benzaldehyde adsorbed on amorphous SiO2 with 4.1 Si-CH3 per nm², 0.69 intact molecules per nm² by r²SCAN+rVV10 (remark: one small patch, and a learned potential made the glass; at best metastable, as a reacted form is lower in r2SCAN+rVV10) => adsorption-induced deformation energy of the surface 0.08 eV, energy cost of distorting the adsorbate from its free geometry to its adsorbed geometry 0.00 eV, interaction energy between the deformed adsorbate and the deformed surface -0.83 eV, non-local van der Waals contribution to the adsorption energy -0.54 eV
HfO2(-111) (monoclinic, hydroxylated, terminal OH 2.3/nm², bridging OH 2.3/nm²), reaction O-H* + SiMe3(NMe2) → O-SiMe3* + HNMe2 (SiMe3(NMe2) = (dimethylamino)trimethylsilane), 1.31 nm² slab cell, gas phase at 10 Pa by transition-state theory on rev-vdW-DF2//r²SCAN+rVV10 (remark: this method missed its lab check on sticking probabilities; the adsorbed and transition states count from slightly different forms of the surface; the reference surface relaxed to a lower form) => base-10 logarithm of the per-site net rate in s⁻¹ at 150 °C, assuming no competing reactions -2.4, base-10 logarithm of the per-site net rate in s⁻¹ at 250 °C, assuming no competing reactions -2.6, base-10 logarithm of the per-site net rate in s⁻¹ at 350 °C, assuming no competing reactions -2.6, base-10 logarithm of the per-site net rate in s⁻¹ at 450 °C, assuming no competing reactions -2.7
gas-phase reaction Si(CH3)3(NHSi(CH3)3) + Si(OH)2(OSiH3)2 → Si(CH3)3(OSi(OH)(OSiH3)2) + Si(CH3)3(NH2), second reactant: a molecular model of a geminal silanol; surface modeled: silica by ωB97M-V//ωB97X-D3(BJ) => Eckart κ(T) for the highest transition state at T = 100 °C 1, Eckart κ(T) for the highest transition state at T = 200 °C 1, Eckart κ(T) for the highest transition state at T = 300 °C 1, Eckart κ(T) for the highest transition state at T = 400 °C 1
adsorbed CH3CCH on Al/Rh-terminated RhAl(110) by RPBE//rev-vdW-DF2 (remark: the same calculation in rev-vdW-DF2 missed its lab check on binding energies) => harmonic Gibbs free energy of adsorption at 10 Pa and 200 °C -0.14 eV, harmonic Gibbs free energy of adsorption at 10 Pa and 300 °C 0.13 eV, harmonic Gibbs free energy of adsorption at 10 Pa and 400 °C 0.39 eV
tetragonal (P4mm) BaTiO3(001) sandwiched between short-circuited Ir(001) electrodes, 16 cation planes thick, ending in TiO2 below and BaO above, fcc Ir strained to fit the film, abrupt single-domain model, polarized toward the top interface by r²SCAN+rVV10 (remark: the same calculation in HSE06 missed its lab check) => electron Schottky barrier height with polarization pointing away from the interface 0.44 eV, electron Schottky barrier height with polarization pointing toward the interface 0.99 eV, p-type SBH (polarization away from the interface) 1.79 eV, hole SBH at the interface on the head side of the polarization vector 1.25 eV
reaction HCN* → CH* + N* on Si-terminated ZrSi2(021) (axes c < a < b) by r²SCAN+rVV10//rev-vdW-DF2 (remark: not checked against measurements) => reaction energy relative to isolated adsorbed species, without coadsorbate interactions -1.20 eV
a-Si3N4 slab terminated by NH2 (4.3 nm⁻²) and NH (4.3 nm⁻²), reaction N-H* + Ru(EtCp)2 → N-Ru(EtCp)* + EtCpH (Ru(EtCp)2 = bis(ethylcyclopentadienyl)ruthenium) at a full inhibitor layer of 1,2,4-triazole (bound by triazole + NH2* → C2H2N3* + NH3; 3.4 per nm²), cell footprint 1.16 nm² by r²SCAN+rVV10 (remark: one patch of a glass that a learned potential made; the slab has a lower form) => transition-state H–C distance (reacting atoms) 1.44 Å, transition-state Ru–N distance (reacting atoms) 2.43 Å, transition-state N–H distance (reacting atoms) 1.34 Å, shortest of the 5 reacting Ru–C distances at the transition state 2.41 Å, reacting Ru-C distance at the transition state, longest of 5 3.61 Å
gas-phase dissociative electron attachment e⁻ + InMe(NCO) → In(NCO)⁻ + CH3 by B2GP-PLYP-D3(BJ)//ωB97X-D3(BJ) (remark: not checked against measurements) => E_th (thermochemical, 0 K) -0.05 eV
amorphous Al2O3 film surface with an areal OH density of 7.2/nm², reaction [CH3S]* + Mo(CO)6 → [CH3S]Mo(CO)5* + CO at a full inhibitor layer of methanethiol (bound by MeSH + OH* → CH3S* + H2O; 4.5 per nm²), less one molecule per cell,, 1.11 nm² slab cell, gas phase at 10 Pa by transition-state theory on r²SCAN+rVV10 (remark: not checked against measurements; an unconfirmed saddle; one patch of a glass that a learned potential made; the slab has a lower form; with estimated vibrations) => activation energy of the reaction from the adsorbed state, from the local Arrhenius slope at 250 °C 1.04 eV, log10 of the first-order pre-exponential factor for reaction of the adsorbed species in s⁻¹ at 250 °C 12.2, log10 of the forward rate constant from the adsorbed state (s⁻¹) at 250 °C 2.1, log10 of the rate constant of the reverse reaction in s⁻¹ at 250 °C 6.7, log10 of the reactive uptake coefficient at 250 °C -8.5
the gas-phase reaction RhH(PF3)4 → Rh(PF3)4 + H by a collision-limit estimate on ωB97M-V//PBE0-D3(BJ) with Lindemann falloff (remark: not checked against measurements) => log10 of the upper-bound first-order rate constant (s⁻¹) at 300 °C under 100 Pa of N2 -11.5
antipolar Pbca phase of Hf0.5Zr0.5O2, in-plane cell vectors of the polar phase's (111) plane scaled by +2% biaxial strain, own orientation of lowest energy, one special quasi-random Hf16Zr16O64 cell by DFT-LDA (remark: not checked against measurements) => smallest pseudocubic lattice constant 5.022 Å, median of the three pseudocubic lattice parameters 5.052 Å, pseudocubic long-axis length 5.236 Å
free pair of neutral chromium and rubidium atoms, lowest electronic state found, unrestricted calculation by scalar-relativistic r²SCAN => spin-squared expectation value ⟨S²⟩ at 0.6 Å 0.76, spin-squared expectation value ⟨S²⟩ at 0.7 Å 0.76, spin-squared expectation value ⟨S²⟩ at 0.8 Å 0.76, spin-squared expectation value ⟨S²⟩ at 0.9 Å 0.76, spin-squared expectation value ⟨S²⟩ at 1 Å 3.76, spin-squared expectation value ⟨S²⟩ at 1.1 Å 3.76
gaseous GeH2Br2, name: dibromogermane by ωB97M-V without VV10//ωB97X-D3(BJ) => μ 1.75 D
interstitial H in amorphous In-Ga oxide (In:Ga = 2:1), 180-atom sample no. 8 by r²SCAN + transition-state theory (remark: a learned potential made the glass; the activation energy is too high, to judge by measurements) => E_a(D) of the defect (q = +1, 100–400 °C) 1.33 eV, lg(D_0 / cm² s⁻¹), charge state +1, Arrhenius fit over 100–400 °C -1.4
aluminum nitride, germanium substitutional on nitrogen, lowest formation energy configuration for each q by HSE (remark: not checked against measurements) => CTL (+1/0) referenced to the valence band edge, cell volume changed hydrostatically by -1.5% 2.360 eV, CTL (+1/0) referenced to the valence band edge, cell volume changed hydrostatically by +1.5% 2.303 eV, thermodynamic transition level ε(+1/0) relative to the valence band maximum under -2% biaxial strain in the (001) plane 2.610 eV, thermodynamic transition level ε(+1/0) relative to the valence band maximum under +2% biaxial strain in the (001) plane 2.105 eV, CTL (+1/0) from the valence band edge at -1% strain, [100] uniaxial loading, most favourable orientation 2.343 eV, CTL (+1/0) from the valence band edge at +1% strain, [100] uniaxial loading, most favourable orientation 2.313 eV
cassiterite (tin dioxide), indium substitutional on tin by HSE (remark: a lower state may be missing; not checked against measurements) => zero-phonon line for electron capture in charge state 0 2.34 eV, reorganisation energy λ for electron capture by a centre of charge 0 1.31 eV, avg. phonon energy (e⁻ capture at q = 0) 48 meV, lower bound on the Huang–Rhys factor S for electron capture in charge state 0 27.3, classical NMP barrier (e⁻ capture, initial charge state 0) 0.20 eV, emission maximum assuming radiative electron capture by a center of charge 0 1.03 eV
InGaZnO4 (amorphous, low density, 4.75 g/cm³), In atom (bonded to 5 O; 3.95 Å from the defect) at interstitial H (charge -1; as H on metal; nearest metals In at 1.9 Å, In at 2.1 Å, In at 2.8 Å, In at 2.8 Å and Zn at 2.9 Å) by HSE06 on r²SCAN geometries (remark: such values missed their lab check, which had only other elements; a learned potential made the glass; the structure isn't a minimum in HSE06; usually not the lowest form at this charge) => ¹¹⁵In NMR quadrupolar coupling parameter C_Q 225 MHz
indium nitride, gallium substitutional on indium, neutral defects at 1e20 cm⁻³ by r²SCAN + T-matrix and Boltzmann transport (remark: this method missed its lab check) => average inverse relaxation time for phonon-defect scattering at 0.5 THz (force-constant change ΔK only) 0.0040 ns⁻¹, average inverse relaxation time for phonon-defect scattering at 1 THz (force-constant change ΔK only) 0.067 ns⁻¹, average inverse relaxation time for phonon-defect scattering at 1.5 THz (force-constant change ΔK only) 0.38 ns⁻¹, average inverse relaxation time for phonon-defect scattering at 2 THz (force-constant change ΔK only) 1.4 ns⁻¹, average inverse relaxation time for phonon-defect scattering at 3 THz (force-constant change ΔK only) 18 ns⁻¹, average inverse relaxation time for phonon-defect scattering at 4 THz (force-constant change ΔK only) 17 ns⁻¹
reaction Ta(CH3NCH2)* → Ta* + CH3NCH2* on Al-terminated Al3Ta(110) by rev-vdW-DF2 => Ta-C bond length in the transition state (breaking bond) 3.45 Å, imaginary frequency of the transition state (magnitude, rigid slab) 61 1/cm, net atomic Bader charges summed over the adsorbate in the transition state -0.80 e, ZPE correction to E_a,fwd -0.01 eV
monoclinic (P21/c) ZrO2 with La on 6.25% of the cation sites and Ta on 6.25% of the cation sites, clamped to the polar phase's (001) plane at +2% biaxial strain, in its own lowest orientation, one quasi-random Zr28La2Ta2O64 cell by DFT-LDA (remark: not checked against measurements) => smallest pseudocubic lattice constant 5.136 Å, median of the three pseudocubic lattice parameters 5.153 Å, pseudocubic long-axis length 5.335 Å
CF2/Si(110):H, with each top-layer Si bonded to a single H, 0.80 intact molecules per nm² by HSE06-D3//r²SCAN+rVV10 (remark: not checked against measurements; at best metastable, as a reacted form is lower in r2SCAN+rVV10; a bond of the surface opens) => binding energy to the surface (negative if bound) -0.16 eV
N-doped amorphous In-Ga-O (one N_O, In:Ga = 1:2), for E_F at the conduction band minimum and ½N2 and ½O2 reservoirs, at the oxygen site formerly bound to gallium at 1.86, 1.87 and 2.06 Å by r²SCAN (remark: a learned potential made the glass; not checked against measurements, and a related check on crystals missed; a single hole may be bound too weakly; one site in one model) => formation energy of the defect in the 0 charge state 4.61 eV
Al(Me-amd)(CH3)* → Al(Me-amd)* + CH3* on the Al/Ni-terminated NiAl(110) surface, Me-amd: N,N'-dimethylacetamidinate by harmonic transition-state theory on RPBE//rev-vdW-DF2 => log10 of the forward rate coefficient in s⁻¹ at 200 °C 6.0, log10 of the forward rate coefficient in s⁻¹ at 300 °C 7.3, log10 of the forward rate coefficient in s⁻¹ at 400 °C 8.1, log10 of the site-normalized backward rate constant in s⁻¹ at unit coverages, 300 °C 9.2
amorphous In-Ga-Zn-O (In:Ga:Zn = 2:1:3), Zn atom (bonded to 5 O; 3.42 Å from the defect) at an O vacancy holding one H (charge -1; as H on metal; the missing O was bonded to 1 In, 1 Ga and 2 Zn; nearest metals In at 1.9 Å, Ga at 1.9 Å, Zn at 2.4 Å, Zn at 2.4 Å and Zn at 3.4 Å) by HSE06 on r²SCAN geometries (remark: such values missed their lab check; a learned potential made the glass; it may ionize in a larger cell; metals trap two of the electrons, and in HSE06 such forms are almost never as stable as charge +1) => QCC C_Q for Zn-67 -23.4 MHz
gas-phase dissociation HfCl3(NMe2) → HfCl2(NMe2) + Cl by B2GP-PLYP-D3(BJ)//ωB97X-D3(BJ) (remark: not checked against measurements) => BDE(0 K) 5.33 eV
near-interfacial N-centered dangling bond (back-bond atoms: 2 Si) in a nitrided-SiO2-on-Si(001) structure, 2.0 Å into the a-SiO2 from interface 2 by TASK (remark: one site in one model; one charge is only metastable; the same calculation in HSE06 missed its lab check) => thermodynamic transition level ε(0/-1) relative to the Si valence band maximum -0.67 eV
the gas-phase reaction SiCl(CH3)3 + SiH3OH → Si(CH3)3(OSiH3) + HCl, second reactant: a molecular model of a lone silanol, in its smallest model; surface modeled: silica by ωB97M-V//ωB97X-D3(BJ) (remark: not checked against measurements) => Δ_rH(298 K) -12.6 kJ/mol, ΔG_r at 1 bar and 100 °C -10.3 kJ/mol, ΔG_r at 1 bar and 200 °C -8.7 kJ/mol, ΔG_r at 1 bar and 300 °C -7.1 kJ/mol, ΔG_r at 1 bar and 400 °C -5.3 kJ/mol
free pair of neutral rubidium and molybdenum atoms, most stable electronic state found, E = 0 for the dissociated atoms by scalar-relativistic r²SCAN (remark: not checked against measurements) => interaction energy at a separation of 0.3 Å 9621.5 eV, interaction energy at a separation of 0.4 Å 4533.7 eV, interaction energy at a separation of 0.45 Å 3279.2 eV, interaction energy at a separation of 0.5 Å 2340.1 eV, interaction energy at a separation of 0.6 Å 1278.4 eV, interaction energy at a separation of 0.7 Å 764.5 eV
otherwise hydrogen-covered silicon (111) surface, reaction CH3* + H* → CH4(g) (recombinative desorption) at two neighbouring top atoms (Si-CH3 and Ge-H), cell cross-section 1.15 nm² parallel to the surface by r²SCAN+rVV10 (remark: this method missed its lab check on barriers; a state with two lone dangling bonds may have a lower, spin-polarized form) => E_a 2.82 eV, backward barrier from the adsorbed products 1.07 eV
4H-silicon carbide (P63mc, No. 186), interstitial fluorine atom adjacent to a boron substitutional on carbon, lowest formation energy configuration for each q by HSE (remark: not checked against measurements) => trap level E_t − E_v (+1/0) 0.58 eV, d(E_T − E_V)/dp, +1/0 level 5 meV/GPa, rate of change with pressure of E_C − E_T for the (+1/0) level -2 meV/GPa
gas-phase dissociative ionization e⁻ + Si2H5(NiPr2) → SiH3SiH2NCH(CH3)2 + iPr⁺ + 2 e⁻, parent molecule: (diisopropylamino)disilane by PBE0-D3(BJ)//ωB97X-D3(BJ) (remark: not checked against measurements) => E_th (thermochemical, 0 K) 10.62 eV
gas-phase electron-impact dissociative ionization SiH2F + e⁻ → F⁺ + SiH2 + 2e⁻ by PBE0-D3(BJ)//ωB97X-D3(BJ) (remark: not checked against measurements) => E_th (thermochemical, 0 K) 22.85 eV